compound	symmetry	system	theory	remark	formation energy [eV/atom]	observed
Cs3TaS2Se2	Fmm2	-	PBEsol	-	-1.21	-
kermesite (antimony oxysulfide)	P-1	atomically thin sheet, layer number N = 1	SevenNet-0+D3(BJ) (machine-learned potential)	doubtful	-0.60	-
FeCoNi	Pnma	-	PET-OMat-S (machine-learned potential)	-	0.00	-
Hf2Cr3Ir	P63/mmc	-	HSE06	-	0.19	-
YbAl2Si2	P-3m1	-	r²SCAN	-	-0.41	-
Ca2Cu3	P-3m1	-	HSE06	doubtful: it includes the strain energy of another functional's geometry	-0.06	-
ordered Ga0.4Al0.6	R-3m	-	r²SCAN	-	0.07	-
CaSb	P63/mmc	-	revTPSS	doubtful: it includes the strain energy of another functional's geometry	-0.94	-
copper tungstate	P21/c	-	HSE06	not the ground state	-1.56	CuWO4 (P-1): formation enthalpy -1105 kJ/mol (298 K)
YZrZn2	P4/mmm	-	MS-PBEl	doubtful: it includes the strain energy of another functional's geometry	-0.32	-
HfPt4S4Se6	Cm	-	r2SCAN+D3(BJ)	-	-0.67	-
IrRh3	Pm-3m	-	LDA	doubtful: it includes the strain energy of another functional's geometry	0.00	-
lanthanum oxyorthosilicate	P21/c	-	SevenNet-l3i5 (machine-learned potential)	-	-3.35	-
Ag2Te2S	C2/m	-	PET-OMAD-S (machine-learned potential)	-	0.04	-
MgZn3In4As4Se4	R3m	-	HSE06	-	-0.64	-
NaLi2AgI4	Aem2	-	PET-MAD-S 1.6 (machine-learned potential)	-	-1.24	-
Ba5Sr4	I4/mmm	-	PET-MAD-S 1.6 (machine-learned potential)	-	0.00	-
niobium diarsenide	C2/m	-	SCAN	doubtful: it includes the strain energy of another functional's geometry	-0.60	-
Hf2Zr2S5Te3	Pm	atomically thin sheet, layer number N = 1	rev-vdW-DF2	doubtful: it includes the strain energy of another functional's geometry	-1.35	-
CdSnAt4	P21/m	-	LDA	-	-0.57	-
Ir2Cu3	R-3m	-	r2SCAN+SOC	doubtful: it includes the strain energy of another functional's geometry	0.06	-
cubic Laves phase EuPt2	-	-	mBEEF	doubtful: it includes the strain energy of another functional's geometry	-1.06	-
CsRbAg2S6	C2	-	PET-OMat-S+D3(BJ) (machine-learned potential)	-	-0.53	-
Ni3Pt3Al2	Fmmm	-	PET-OMat-S (machine-learned potential)	-	-0.61	-
Sc2AlIn3Te8	C2/m	-	r²SCAN	-	-0.73	-
Y2Ir6B	Fm-3m	-	r²SCAN	-	-0.71	-
Sr2Pt2SbAs3	Amm2	-	PBEsol	-	-0.81	-
Gd2B3C2	Cmmm	-	HSE06	doubtful: it includes the strain energy of another functional's geometry	-0.49	-
SnGePt2O8	Immm	-	r2SCAN+rVV10	-	-1.25	-
CrPt12Pd3	P4/mmm	-	r²SCAN	-	-0.11	-
MoIr2Co	I4/mmm	-	SevenNet-0 (machine-learned potential)	-	-0.23	-
IrNi5	Amm2	-	HSE06	doubtful: it includes the strain energy of another functional's geometry	-0.03	-